Calculated properties

r²SCAN+rVV10 run on a-TiO2 slab with 4.1 surface OH per nm², reaction C4H9S* + H* → BuSH at a full inhibitor layer of butanethiol (bound by BuSH + OH* → C4H9S* + H2O; 2.7 per nm²), 1.46 nm² of surface per supercell (remark: this method missed its lab check on layers' densities and losses; one patch of a glass that a learned potential made; the reference surface relaxed to a lower form) finished: reaction energy (to the adsorbed products) = -0.25 eV, reaction energy (to the separated products) = 0.76 eV, desorption energy of the gaseous product = 1.01 eV
HSE06 (partly with r²SCAN force constants) + T-matrix and Boltzmann transport run on zinc-blende boron phosphide, tin substituting for phosphorus (Sn_P), charge -1, defect conc. 1E20 cm-3, w/o free-carrier scattering (remark: the same calculation in r2SCAN missed its lab check on dopants that give free carriers) finished: mean phonon-defect scattering rate (1.5 THz) = 0.35 ns⁻¹, mean phonon-defect scattering rate (2 THz) = 1.4 ns⁻¹, mean phonon-defect scattering rate (3 THz) = 15 ns⁻¹, mean phonon-defect scattering rate (4 THz) = 300 ns⁻¹, mean phonon-defect scattering rate (6 THz) = 92 ns⁻¹, mean phonon-defect scattering rate (8 THz) = 89 ns⁻¹
RPBE//r²SCAN+rVV10 run on hydroxylated monoclinic HfO2(-111), with 2.3 terminal OH and 2.3 bridging OH per nm², reaction O-H* + HfCp2Me2 → O-Hf(C5H5)2Me* + CH4 (first ligand exchange), 1.31 nm² cell (remark: r2SCAN+rVV10 missed its lab check on barriers) finished: activation barrier (from the adsorbed state) = 0.61 eV, transition-state energy (relative to the separated reactants) = 1.12 eV, reverse barrier (from the adsorbed products) = 2.03 eV, overall barrier (largest rise from any state to a later one, desorption included) = 1.12 eV
r²SCAN ΔSCF on r²SCAN+rVV10 geometries run on amorphous Al2O3 with 7.2 OH per nm², C atom (in a molecule with no bond to the surface; bonded to H, N and C; one of 2 alike) of intact adsorbed pyrrole, coverage 0.90 per nm² (remark: one small patch, and a learned potential made the glass; the surface is metastable, as it has a lower form; a bond of the surface opens) finished: core-level C 1s binding energy (from the vacuum level of the adsorbate-free surface, calibrated to one measured line) = 289.74 eV
ωB97M-V/SMD//B3LYP-D4 run on TS1 (aqueous Si–Ge cleavage by OH⁻, Si(SiH3)2(OH)-GeH3 cluster model of SiGe), 3 further explicit waters, etchant at 1 mol/L, direct path with no adduct; at this point: Si-O forms and Si-Ge breaks finished: Si-Ge Wiberg bond order (bond to the leaving group) = 0.88, intrinsic atomic orbital charge on the central Si = 0.64 e, intrinsic atomic orbital charge on the leaving Ge = 0.12 e, Si-O Wiberg bond order (forming bond) = 0.12
HSE run on alpha-quartz SiO2 [P3221], interstitial F, in its lowest form at each charge (remark: not checked against measurements) finished: change in formation energy at a hydrostatic volume change of -1.5% (charge -1, Fermi level at the valence band top) = 86 meV, change in formation energy at a hydrostatic volume change of +1.5% (charge -1, Fermi level at the valence band top) = -91 meV, change in formation energy at +2% biaxial strain in the (001) plane (charge -1, Fermi level at the valence band top) = -242 meV, change in formation energy at -1% strain under uniaxial stress along [100] in the most favourable orientation (charge -1, Fermi level at the valence band top) = 28 meV, change in formation energy at +1% strain under uniaxial stress along [100] in the most favourable orientation (charge -1, Fermi level at the valence band top) = -118 meV
RPBE on rescaled rev-vdW-DF2 geometries run on In in place of one Rh atom 0.5 Å below the Si-terminated MnP-type RhSi(011) surface, axes b < a < c, In relaxes off the site (remark: the same calculation in rev-vdW-DF2 missed its lab check on pure metals; reference state: a whole plane shifted sideways, so it may depend on the slab's size) finished: segregation energy (from the like site 3.3 Å deep, negative if this site is favored) = -1.30 eV
scalar-relativistic CCSD(T) run on single gas-phase pair of neutral Ar and Y atoms, head-on approach along the lowest potential curve found, at the stated c.m. energy (remark: not checked against measurements) finished: distance of closest approach (at 1000 eV) = 0.547 Å, distance of closest approach (at 3000 eV) = 0.374 Å